| crystal | space group | system | theory | remark | substitution energy [eV] |
|---|---|---|---|---|---|
| Ca2LaAlN | P2/m | Fe substituting for Al, 1 in 6 | r2SCAN+rVV10 | - | 2.3 |
| ordered Cd0.2Zn0.8O | I-4 | P substituting for O (next to 1 Cd and 3 Zn), sublattice concentration 1/15 | optPBE-vdW | doubtful: it includes the strain energy of another functional's geometry | 4.5 |
| Mg2CuGaS4 | I-42m | P substituting for S, 1 in 16 | DFT (r2SCAN) | - | 2.5 |
| ordered GaTe0.75S0.25 | P-3m1 | Zn substituting for Ga (site 2 of 4), sublattice concentration 1/24 | rVV10 | - | 0.4 |